DD-RSH-CAM predicts that Ge on Zn's site in ZnInGaO4 (R3m) (remark: a further charge may be stable) has a highest thermodynamically stable charge state of 2 e and a lowest stable net charge of 0.00 e.
r²SCAN with HSE06 band edges gives a Fe_B center in zinc-blende boron monophosphide (remark: this method missed its lab check) a highest thermodynamically stable charge state of 1 e and a lowest stable net charge of -1 e.
DD-RSH-CAM gives Cl on F's site in CaF2 (Fm-3m) (remark: a further charge may be stable; the carriers may be the host's own; a charge may not be stable) a highest thermodynamically stable charge state of 4 e.
r²SCAN with HSE06 band edges predicts that a Rh_Ga center in monoclinic gallium sesquioxide (at the 4i position with 6 O nearest neighbours at 2.00 Å on average) (remark: the carriers may be the host's own; a charge may not be stable) has a highest thermodynamically stable charge state of 2 e.
DD-RSH-CAM gives a Si_Al center in rhombohedral aluminium trifluoride (remark: this method missed its lab check) a highest thermodynamically stable charge state of 1 e and a lowest stable net charge of -1 e.
HSE gives Zr on Cd's site in wurtzite CdSe (P63mc) (remark: a further charge may be stable) a highest thermodynamically stable charge state of 2 e and a lowest stable net charge of 0.00 e.
DD-RSH-CAM gives a F_N center in InN (indium mononitride) (remark: a further charge may be stable; this method missed its lab check) a highest thermodynamically stable charge state of 2 e and a lowest stable net charge of 0.00 e.
HSE gives a Zr_Be center in wurtzite beryllium monoxide (P6_3mc, #186) (remark: a further charge may be stable) a highest thermodynamically stable charge state of 2 e and a lowest stable net charge of -4 e.
HSE gives a Sb_Zr center in HfZrO4 (hafnium zirconate) (P2_1, #4) (ordered phase of the alloy) (remark: this method missed its lab check) a highest thermodynamically stable charge state of 1 e and a lowest stable net charge of -1 e.
DD-RSH-CAM gives a Ge_Cd center in zinc-blende cadmium monosulfide (remark: a further charge may be stable) a highest thermodynamically stable charge state of 2 e and a lowest stable net charge of 0.00 e.
r²SCAN with HSE06 band edges gives As on O's site in ceria (CeO2) (Fm-3m) (remark: a further charge may be stable; this method missed its lab check) a highest thermodynamically stable charge state of 7 e.
r²SCAN with HSE06 band edges predicts that a Sn_Zn center in ZnO (zinc monoxide) (remark: a further charge may be stable) has a highest thermodynamically stable charge state of 2 e and a lowest stable net charge of 0.00 e.
DD-RSH-CAM gives Sn on Ti's site in anatase TiO2 (I41/amd) (remark: the carriers may be the host's own; a charge may not be stable) a highest thermodynamically stable charge state of 2 e.
HSE gives an Ar_i center in rutile tin(IV) oxide (remark: the carriers may be the host's own; a lower state may be missing; this method missed its lab check) a highest thermodynamically stable charge state of 2 e and a lowest stable net charge of 0.00 e.
DD-RSH-CAM gives a Ru_Ta center in ferroelectric lithium metatantalate (remark: a further charge may be stable) a highest thermodynamically stable charge state of 3 e and a lowest stable net charge of -3 e.
r²SCAN with HSE06 band edges predicts that a Cr_Ba center in rhombohedral barium metatitanate (remark: a further charge may be stable; this method missed its lab check) has a highest thermodynamically stable charge state of 4 e and a lowest stable net charge of 0.00 e.
DD-RSH-CAM gives a La_Si center in zircon (ZrSiO4) (remark: this method missed its lab check) a highest thermodynamically stable charge state of 3 e and a lowest stable net charge of -1 e.
DD-RSH-CAM gives a Sn_B center in hexagonal boron nitride (remark: this method missed its lab check) a highest thermodynamically stable charge state of 1 e and a lowest stable net charge of -1 e.
r²SCAN+rVV10 with HSE06 band edges predicts that Sn on As's site in In3AlAs4 (P-43m) (an ordered alloy) (remark: this method missed its lab check) has a highest thermodynamically stable charge state of 1 e and a lowest stable net charge of -1 e.
r²SCAN with HSE06 band edges gives a Ca_Si center in zinc-blende GeSi a highest thermodynamically stable charge state of 1 e and a lowest stable net charge of -2 e.
r²SCAN with HSE06 band edges gives a Ru_i center in AlAs (aluminium arsenide) (remark: a lower state may be missing) a highest thermodynamically stable charge state of 2 e and a lowest stable net charge of 0.00 e.
HSE predicts that a Cu_i center in alpha-aluminum(III) oxide (R-3c, #167) (remark: a further charge may be stable; a lower state may be missing; the carriers may be the host's own; this method missed its lab check) has a highest thermodynamically stable charge state of 3 e.
r²SCAN with HSE06 band edges predicts that Co on Si's site in GeSi3 (P-4m2) (an ordered alloy, on the 1c site with 4 Si neighbours at a mean 2.36 Å) (remark: this method missed its lab check) has a highest thermodynamically stable charge state of 1 e and a lowest stable net charge of -1 e.
HSE gives interstitial Si in B4C (Cm) (remark: a lower state may be missing; this method missed its lab check) a highest thermodynamically stable charge state of 4 e.
DD-RSH-CAM gives a P_Pb center in tetragonal lead(II) titanate (P4mm, #99) (remark: a further charge may be stable; this method missed its lab check) a highest thermodynamically stable charge state of 3 e and a lowest stable net charge of 0.00 e.
HSE predicts that F on O's site in cubic Sc2O3 (Ia-3) (remark: this method missed its lab check) has a highest thermodynamically stable charge state of 1 e and a lowest stable net charge of -1 e.
DD-RSH-CAM gives a Gd_Si center in Si2CN4 (silicon carbodiimide nitride) (Aea2, #41) (remark: the carriers may be the host's own; a charge may not be stable; a further charge may be stable; this method missed its lab check) a highest thermodynamically stable charge state of 3 e.
HSE gives Sb_Mo in free-standing monolayer 2H-MoTe2 a q_max (stable charge states) of 1 e and a lower end of the range of stable charges of -1 e.
DD-RSH-CAM gives a Cl_i center in As2Se3 (diarsenic triselenide) (C2/m, #12) (remark: a lower state may be missing; this method missed its lab check) a highest thermodynamically stable charge state of 1 e and a lowest stable net charge of -1 e.
r²SCAN with HSE06 band edges predicts that a Si_F center in tetragonal magnesium difluoride (remark: a further charge may be stable) has a highest thermodynamically stable charge state of 3 e.
r²SCAN with HSE06 band edges predicts that a Li_In center in bixbyite diindium trioxide (Ia-3, #206) (24d Wyckoff site with 6 oxygen neighbors, average site–O distance 2.19 Å) (remark: a further charge may be stable) has a highest thermodynamically stable charge state of 0.00 e and a lowest stable net charge of -2 e.
r²SCAN with HSE06 band edges gives a P_i center in B-ditantalum pentoxide (remark: a lower state may be missing; a further charge may be stable) a highest thermodynamically stable charge state of 5 e.